{"compound": "B absorbed interstitially just under the (111) surface of Mo", "system": "1.9 B nm⁻², minimum-energy site for 2.15 Å ≤ depth ≤ 4.3 Å", "method": "rev-vdW-DF2", "remark": "this method missed its lab check on pure metals", "absorption energy (B taken from gaseous BH3 minus 3/2 H2, negative if exothermic) [eV]": 0.33, "energy relative to B on the surface [eV]": 1.47}
{"compound": "theta-Al₂O₃", "system": "pair made of Hf incorporated on the Al sublattice and an Al-site vacancy, most stable configuration of each charge state", "method": "DD-r2SCAN", "remark": "the spin is unsure; its two charges lie on unlike sites or axes; not checked against measurements", "transition level above valence band (0/-1) [eV]": 2.53, "pressure coefficient of the transition level's height above the valence band (0/-1) [meV/GPa]": 5, "pressure coefficient of the transition level's depth below the conduction band (0/-1) [meV/GPa]": 40}